DFT results

beryllia (P42/mnm); r2SCAN+rVV10; energy of the next band above the CBM at the same k-point, relative to the CBM: 3.75 eV; smallest separation ΔE_min to the next band for near-edge hole states: 0.03 eV; smallest principal effective mass of holes: 1.40 m_0; hole effective mass in the heaviest direction: 2.95 m_0; abs(Ev↑ − Ev↓): 0.00 eV; splitting between the top two valence bands at the VBM: 0.21 eV
Nd4O4S3 (Amm2); r2SCAN+rVV10; energy of the next band above the CBM at the same k-point, relative to the CBM: 1.17 eV; smallest separation ΔE_min to the next band for near-edge hole states: 0.31 eV; smallest principal effective mass of holes: 0.58 m_0; hole effective mass in the heaviest direction: 3.01 m_0; abs(Ev↑ − Ev↓): 0.00 eV; splitting between the top two valence bands at the VBM: 0.44 eV
AgInSiS4 (I-4); DFT (r2SCAN); energy of the next band above the CBM at the same k-point, relative to the CBM: 1.58 eV; smallest separation ΔE_min to the next band for near-edge hole states: 0.29 eV; smallest principal effective mass of holes: 0.99 m_0; hole effective mass in the heaviest direction: 1.63 m_0; abs(Ev↑ − Ev↓): 0.00 eV; splitting between the top two valence bands at the VBM: 0.37 eV
olivine-type LiScGeO4; r2SCAN+rVV10; energy of the next band above the CBM at the same k-point, relative to the CBM: 0.62 eV; smallest separation ΔE_min to the next band for near-edge hole states: 0.00 eV; smallest principal effective mass of holes: 1.01 m_0; hole effective mass in the heaviest direction: 10.81 m_0; abs(Ev↑ − Ev↓): 0.00 eV; splitting between the top two valence bands at the VBM: 0.03 eV
BWO (C2/m); r2SCAN+rVV10; energy of the next band above the CBM at the same k-point, relative to the CBM: 0.19 eV; smallest separation ΔE_min to the next band for near-edge hole states: 0.01 eV; smallest principal effective mass of holes: 1.07 m_0; hole effective mass in the heaviest direction: 30.35 m_0; abs(Ev↑ − Ev↓): 0.00 eV; splitting between the top two valence bands at the VBM: 0.17 eV
SrSnS3 (Pnma); DFT (r2SCAN); energy of the next band above the CBM at the same k-point, relative to the CBM: 0.25 eV; smallest separation ΔE_min to the next band for near-edge hole states: 0.00 eV; smallest principal effective mass of holes: 0.68 m_0; hole effective mass in the heaviest direction: 33.9 m_0; abs(Ev↑ − Ev↓): 0.00 eV; splitting between the top two valence bands at the VBM: 0.03 eV
LiHgAsO4 (I-4); DFT (r2SCAN) (remark: or more); energy of the next band above the CBM at the same k-point, relative to the CBM: 5.00 eV
TlBS2 (R-3m); DFT (r2SCAN); energy of the next band above the CBM at the same k-point, relative to the CBM: 0.40 eV; smallest separation ΔE_min to the next band for near-edge hole states: 0.00 eV; smallest principal effective mass of holes: 2.11 m_0; hole effective mass in the heaviest direction: 3.54 m_0; abs(Ev↑ − Ev↓): 0.00 eV; splitting between the top two valence bands at the VBM: 0.17 eV
rhombohedral barium titanium oxide (R3m); r2SCAN+rVV10; energy of the next band above the CBM at the same k-point, relative to the CBM: 0.00 eV; smallest separation ΔE_min to the next band for near-edge hole states: 0.02 eV; smallest principal effective mass of holes: 1.98 m_0; hole effective mass in the heaviest direction: 2.05 m_0; abs(Ev↑ − Ev↓): 0.00 eV; splitting between the top two valence bands at the VBM: 0.02 eV
Sr2CaZr3O9 (P4/mmm); r2SCAN+rVV10; energy of the next band above the CBM at the same k-point, relative to the CBM: 0.00 eV; smallest separation ΔE_min to the next band for near-edge hole states: 0.00 eV; smallest principal effective mass of holes: 1.92 m_0; hole effective mass in the heaviest direction: 2.18 m_0; abs(Ev↑ − Ev↓): 0.00 eV; splitting between the top two valence bands at the VBM: 0.00 eV
PbMgCdO4 (Imma); r2SCAN+rVV10; energy of the next band above the CBM at the same k-point, relative to the CBM: 2.42 eV; smallest separation ΔE_min to the next band for near-edge hole states: 0.00 eV; smallest principal effective mass of holes: 3.98 m_0; hole effective mass in the heaviest direction: 4.64 m_0; abs(Ev↑ − Ev↓): 0.00 eV; splitting between the top two valence bands at the VBM: 0.07 eV
RbCd(NO3)Cl2 (P63/mmc); r2SCAN+rVV10; energy of the next band above the CBM at the same k-point, relative to the CBM: 0.11 eV; smallest separation ΔE_min to the next band for near-edge hole states: 0.00 eV; smallest principal effective mass of holes: 8.69 m_0; hole effective mass in the heaviest direction: 11.6 m_0; abs(Ev↑ − Ev↓): 0.00 eV; splitting between the top two valence bands at the VBM: 0.04 eV
cubic perovskite strontium metasilicate; DFT (r2SCAN); energy of the next band above the CBM at the same k-point, relative to the CBM: 2.65 eV; smallest separation ΔE_min to the next band for near-edge hole states: 0.00 eV; smallest principal effective mass of holes: 1.58 m_0; hole effective mass in the heaviest direction: 1.58 m_0; abs(Ev↑ − Ev↓): 0.00 eV; splitting between the top two valence bands at the VBM: 0.00 eV
indium sulphide (I41/amd); DFT (r2SCAN); energy of the next band above the CBM at the same k-point, relative to the CBM: 0.61 eV; smallest separation ΔE_min to the next band for near-edge hole states: 0.00 eV; smallest principal effective mass of holes: 1.06 m_0; abs(Ev↑ − Ev↓): 0.00 eV; splitting between the top two valence bands at the VBM: 0.17 eV
SrZrN2 (R-3m); DFT (r2SCAN); energy of the next band above the CBM at the same k-point, relative to the CBM: 4.46 eV; smallest separation ΔE_min to the next band for near-edge hole states: 0.00 eV; smallest principal effective mass of holes: 0.44 m_0; hole effective mass in the heaviest direction: 1.10 m_0; abs(Ev↑ − Ev↓): 0.00 eV; splitting between the top two valence bands at the VBM: 0.00 eV
Ga4SiS4 (Pa-3); DFT (r2SCAN); energy of the next band above the CBM at the same k-point, relative to the CBM: 0.13 eV; smallest separation ΔE_min to the next band for near-edge hole states: 0.00 eV; smallest principal effective mass of holes: 1.04 m_0; hole effective mass in the heaviest direction: 1.04 m_0; abs(Ev↑ − Ev↓): 0.00 eV; splitting between the top two valence bands at the VBM: 0.00 eV
bismuth orthosilicate (I-43d); r2SCAN+rVV10; energy of the next band above the CBM at the same k-point, relative to the CBM: 0.03 eV; smallest separation ΔE_min to the next band for near-edge hole states: 0.00 eV; smallest principal effective mass of holes: 1.80 m_0; hole effective mass in the heaviest direction: 1.80 m_0; abs(Ev↑ − Ev↓): 0.00 eV; splitting between the top two valence bands at the VBM: 0.00 eV
K2MgZnF6 (Fm-3m); r2SCAN+rVV10; energy of the next band above the CBM at the same k-point, relative to the CBM: 3.57 eV; smallest separation ΔE_min to the next band for near-edge hole states: 0.00 eV; smallest principal effective mass of holes: 9.10 m_0; hole effective mass in the heaviest direction: 9.10 m_0; abs(Ev↑ − Ev↓): 0.00 eV; splitting between the top two valence bands at the VBM: 0.00 eV
InGaAsP (R3m); r2SCAN+rVV10; energy of the next band above the CBM at the same k-point, relative to the CBM: 1.27 eV; smallest separation ΔE_min to the next band for near-edge hole states: 0.00 eV; smallest principal effective mass of holes: 0.26 m_0; hole effective mass in the heaviest direction: 1.28 m_0; abs(Ev↑ − Ev↓): 0.00 eV; splitting between the top two valence bands at the VBM: 0.00 eV
BiGaO3 (Pcca); r2SCAN+rVV10; energy of the next band above the CBM at the same k-point, relative to the CBM: 1.86 eV; smallest separation ΔE_min to the next band for near-edge hole states: 0.09 eV; smallest principal effective mass of holes: 1.32 m_0; hole effective mass in the heaviest direction: 1.91 m_0; abs(Ev↑ − Ev↓): 0.00 eV; splitting between the top two valence bands at the VBM: 0.55 eV
cadmium pyrophosphate (P-1); r2SCAN+rVV10; energy of the next band above the CBM at the same k-point, relative to the CBM: 2.42 eV; smallest separation ΔE_min to the next band for near-edge hole states: 0.04 eV; smallest principal effective mass of holes: 1.76 m_0; hole effective mass in the heaviest direction: 11.49 m_0; abs(Ev↑ − Ev↓): 0.00 eV; splitting between the top two valence bands at the VBM: 0.16 eV
Mg2CdS3 (Cc); r2SCAN+rVV10; energy of the next band above the CBM at the same k-point, relative to the CBM: 1.55 eV; smallest separation ΔE_min to the next band for near-edge hole states: 0.00 eV; smallest principal effective mass of holes: 0.80 m_0; hole effective mass in the heaviest direction: 2.94 m_0; abs(Ev↑ − Ev↓): 0.00 eV; splitting between the top two valence bands at the VBM: 0.02 eV
ordered inverse spinel zinc orthostannate (P4122); r2SCAN+rVV10; energy of the next band above the CBM at the same k-point, relative to the CBM: 3.19 eV; smallest separation ΔE_min to the next band for near-edge hole states: 0.00 eV; smallest principal effective mass of holes: 2.65 m_0; hole effective mass in the heaviest direction: 7.74 m_0; abs(Ev↑ − Ev↓): 0.00 eV; splitting between the top two valence bands at the VBM: 0.00 eV
diaspore (aluminum oxide hydroxide); r2SCAN+rVV10; energy of the next band above the CBM at the same k-point, relative to the CBM: 2.53 eV; smallest separation ΔE_min to the next band for near-edge hole states: 0.11 eV; smallest principal effective mass of holes: 1.87 m_0; hole effective mass in the heaviest direction: 5.41 m_0; abs(Ev↑ − Ev↓): 0.00 eV; splitting between the top two valence bands at the VBM: 0.25 eV
Cu2B2Se3S (C2); DFT (r2SCAN); energy of the next band above the CBM at the same k-point, relative to the CBM: 0.94 eV; smallest separation ΔE_min to the next band for near-edge hole states: 0.27 eV; smallest principal effective mass of holes: 0.24 m_0; hole effective mass in the heaviest direction: 2.66 m_0; abs(Ev↑ − Ev↓): 0.00 eV; splitting between the top two valence bands at the VBM: 0.34 eV
BiGeTe3 (P-31m); r2SCAN+rVV10; energy of the next band above the CBM at the same k-point, relative to the CBM: 0.68 eV; smallest separation ΔE_min to the next band for near-edge hole states: 0.56 eV; smallest principal effective mass of holes: 0.29 m_0; hole effective mass in the heaviest direction: 0.75 m_0; abs(Ev↑ − Ev↓): 0.00 eV; splitting between the top two valence bands at the VBM: 0.72 eV